Calculated properties

1. Au1 Cu7 Pd4 in P3̄m1: r2SCAN g(EF) 0.31 per eV per atom